Simulation summary

r2SCAN-D4/SMD//B3LYP-D4 predicts that the oxidation of the Ge–Si linkage in the SiGe model compound Ge(SiH3)(OH)2–SiH3 with AcOOH in H2O (stepwise oxidative pathway, 1 M etchant, 3 added explicit waters) (remark: this method missed its lab check; the change with temperature is unreliable; ωB97M-V's barriers for Ge and SiGe are far above those from measured etch rates) has a log10 k (Eyring, per bond, k in s⁻¹, 80 °C, 1 M etchant) of 1.2. r2SCAN meta-GGA gives the extrinsic stacking fault on (1 1 1) with displacement vector 1/6[1 1 -2] on each of two planes in fcc Ir (remark: not checked against measurements) a stacking fault energy of 0.409 J/m².